crystal & symmetry & case & method & remark & result \\
\hline
GaS (gallium monosulfide) & #194 & - & PBE+D3(BJ) & - & N(E) within ~0.2 eV of EF 0.284 states/eV per atom; average electron speed at the Fermi level 8.320 10⁵ m/s; Voigt–Reuss–Hill shear modulus 44.56 GPa; E_Hill 110.6 GPa \\
NbVN2 & #25 & - & PBEsol & - & N(E) within ~0.2 eV of EF 0.136 states/eV per atom \\
Pt3Cd3Sn2 & #25 & - & PBE & - & N(E) within ~0.2 eV of EF 0.405 states/eV per atom \\
InAlB2N4 & #156 & keeping the GaAlB2N4 lattice & LDA & - & N(E) within ~0.2 eV of EF 0.060 states/eV per atom \\
Mo2Ru2CN3 & #156 & - & PBE & - & N(E) within ~0.2 eV of EF 0.838 states/eV per atom \\
InCu2 & #191 & keeping the LaCu2 lattice & PBE & - & N(E) within ~0.2 eV of EF 0.400 states/eV per atom; average electron speed at the Fermi level 9.696 10⁵ m/s \\
In2Ag3Sn2 & #12 & strained +2.25% in shear between [100] and [010] & PBE & - & N(E) within ~0.2 eV of EF 0.341 states/eV per atom; energy relative to the unstrained structure 0.130 meV per atom; shear component of the stress tensor 0.158 GPa \\
Ti2NbCu3 & #156 & external pressure of 15 GPa & PBE & - & N(E) within ~0.2 eV of EF 0.962 states/eV per atom \\
HfCrCN & #160 & - & PBE & - & N(E) within ~0.2 eV of EF 0.456 states/eV per atom; average electron speed at the Fermi level 3.240 10⁵ m/s; spin polarisation in the vicinity of the Fermi level 55.53 %; highest spin magnetic moment among all atomic sites 2.285 μB \\
NbSSe & - & sheet, uniaxially strained in-plane by +4.5%, normal to a shortest lattice vector, remaining dimensions unchanged & PBE & - & N(E) within ~0.2 eV of EF 0.945 states/eV per atom; energy relative to the unstrained structure 20.06 meV per atom; uniaxial stress as force per unit width (positive for tension) 3.953 N/m \\
TaNb3 & #223 & - & PW91 & doubtful & N(E) within ~0.2 eV of EF 1.343 states/eV per atom \\
HfMo2N3 & #164 & - & PBE & - & N(E) within ~0.2 eV of EF 0.499 states/eV per atom \\
PbSiN2 & #187 & - & PBEsol & - & N(E) within ~0.2 eV of EF 0.594 states/eV per atom; average electron speed at the Fermi level 4.451 10⁵ m/s \\
Hf3MoN4 & Cmmm & - & PBE & - & N(E) within ~0.2 eV of EF 0.233 states/eV per atom \\
LiCo2GaO4 & #12 & +3% biaxial strain parallel to (001), zero out-of-plane strain & PBEsol & doubtful & N(E) within ~0.2 eV of EF 0.076 states/eV per atom \\
BaAl4 & I4/mmm & +3% biaxial strain in the (001) plane & r2SCAN+D3(BJ) & - & N(E) within ~0.2 eV of EF 0.271 states/eV per atom; energy relative to the unstrained structure 13.09 meV per atom; ⟨σ∥⟩ (tension positive) 2.763 GPa \\
SnTiS2Se2 & #156 & - & PBE+D3(BJ) & - & N(E) within ~0.2 eV of EF 0.529 states/eV per atom \\
TiVN2 & #25 & (010) plane strained biaxially by +2% & LAK & - & N(E) within ~0.2 eV of EF 0.793 states/eV per atom; average electron speed at the Fermi level 1.990 10⁵ m/s; energy relative to the unstrained structure 15.74 meV per atom; ⟨σ∥⟩ (tension positive) 13.36 GPa \\
vanadium(IV) oxide(R) & - & - & PBEsol & - & N(E) within ~0.2 eV of EF 0.507 states/eV per atom; spin polarisation in the vicinity of the Fermi level 82.89 %; highest spin magnetic moment among all atomic sites 1.016 μB \\
Ag2Cu3InSn2 & #6 & external pressure of 1.5 GPa & WC & - & N(E) within ~0.2 eV of EF 0.340 states/eV per atom \\
ZrNbC2 & #166 & keeping the VNbC2 lattice & PBE & - & N(E) within ~0.2 eV of EF 0.269 states/eV per atom; average electron speed at the Fermi level 6.900 10⁵ m/s \\
SnOS & #129 & keeping the MoOS lattice & optB88-vdW & - & N(E) within ~0.2 eV of EF 0.416 states/eV per atom \\
AuGe2 & #225 & - & PBE & - & N(E) within ~0.2 eV of EF 0.515 states/eV per atom; average electron speed at the Fermi level 8.633 10⁵ m/s \\
CoPd5Br2 & - & sheet & PBEsol & - & N(E) within ~0.2 eV of EF 1.217 states/eV per atom; spin polarisation in the vicinity of the Fermi level -51.99 %; highest spin magnetic moment among all atomic sites 2.296 μB \\